r2SCAN on r2SCAN+rVV10 geometries run on dried a-SiO2 slab with a free OH coverage of 1.4 nm⁻² and strained Si exposed at the surface, intact adsorbed SiH3(NiPr2), coverage = 0.69/nm2 (remark: one small patch, and a learned potential made the glass; the surface is metastable, as it has a lower form; at best metastable, as a reacted form is lower) finished: vacuum-level shift upon adsorption (vs. the adsorbate-free surface) = -0.96 eV